Calculated properties

Task: estimate the r2SCAN+rVV10 result for Mo2NbCsTe3 in P2_1/m.
Answer: magnetic moment 0.0 μ_B/atom